{"formula": "Ge on Si's site near the interface of HfO2/SiO2 on Si(001)", "case": "1.2 Å into the amorphous SiO2 from interface 2, the first interface of SiO2 with HfO2, at a site bonded to 4 O", "xc": "HSE06", "remark": "one site in one model", "net magnetic moment (spin only) in charge state -2 [Bohr magnetons]": 0.00, "nearest-neighbour distance of the Ge atom (Ge–O), q = -2 [Å]": 1.816, "IAO atomic charge of Ge for the defect in charge state -2 [e]": 0.90}
{"formula": "NCO⁻ formation from gaseous P(NCO)3 by electron-induced ion-pair dissociation, leaving P(NCO)2⁺", "xc": "CCSD(T)//ωB97X-D3(BJ)", "remark": "not checked against measurements", "thermochemical threshold at 0 K [eV]": 7.85}
{"formula": "subsurface F_i at the Si/Ti-terminated C54-TiSi2(131) surface", "case": "axes a < b < c, the most weakly bound atom of an adsorbed layer of 9.5 F atoms/nm² (7 per cell), with the others left on the surface, most stable site up to 2.15 Å deep", "xc": "BEEF-vdW on rescaled rev-vdW-DF2 geometries", "remark": "the same calculation in rev-vdW-DF2 missed its lab check on pure metals; metastable, as a structure with a displaced host atom lies over 1 eV lower; reference state: metastable, as a structure with a displaced host atom lies lower", "E − E(F on surface) [eV]": 3.30}
{"formula": "one Sr atom on free-standing monolayer 1H-MoSe2 with one Mo vacancy", "xc": "rev-vdW-DF2 on r2SCAN+rVV10 geometries", "remark": "not checked against measurements; leaving the opening costs more", "permeation barrier across the sheet, referenced to the lowest-energy site [eV]": 1.63}
{"formula": "gas-phase reaction PtF6 + HCl → PtClF5 + HF", "xc": "ωB97M-V//ωB97X-D3(BJ)", "remark": "this method missed its lab check on activation energies; strong spin-orbit coupling is left out", "relative enthalpy of the triplet transition state for step 2 of 2 at 298 K (separated reactants = 0) [kJ/mol]": -30.3}
{"formula": "amorphous In-Zn mixed oxide with a molar In-to-Zn ratio of 5:1", "case": "O atom (bonded to 3 In and 1 Zn; 2.91 Å from the defect) at an O vacancy holding one H (charge -1; as H on metal; the missing O was bonded to 3 In; nearest metals In at 1.7 Å, In at 2.0 Å, In at 2.3 Å, In at 2.9 Å and Zn at 3.4 Å)", "xc": "HSE06 on r2SCAN geometries", "remark": "such values missed their lab check; a learned potential made the glass; the structure isn't a minimum in HSE06; it may ionize in a larger cell; metals trap two of the electrons, and in HSE06 such forms are almost never as stable as charge +1", "nuclear quadrupole coupling constant C_Q of ¹⁷O [MHz]": 3.01}
{"formula": "alpha-quartz silicon dioxide", "sg": "P3_221, no. 154", "case": "complex of a vacancy on the O sublattice and a S substitutional on O, charge +1, spin 1/2, about C1 symmetry, nucleus: Si with 4 O at 1.58 to 1.81 Å, part of the defect, 4.5 Å from the atom with the most spin", "xc": "PBEsol on HSE06 geometries", "remark": "this charge is never the stable one", "N↑ − N↓ in the atom's Voronoi cell [electrons]": 0.001}
{"formula": "monoclinic zirconium oxide", "sg": "P2_1/c, no. 14", "case": "complex of a Hf substitutional on Zr and a Cl substitutional on O, charge 0, spin 1/2, on the O site with 3 Zr at a mean 2.09 Å, about C1 symmetry, nucleus: Cl with 1 Hf at 2.42 Å, 2 Zr at 2.44 to 2.59 Å and 3 O at 2.65 to 2.70 Å, part of the defect, 2.44 Å from the atom with the most spin", "xc": "DD-PBE0 on HSE06 geometries", "N↑ − N↓ in the atom's Voronoi cell [electrons]": 0.014}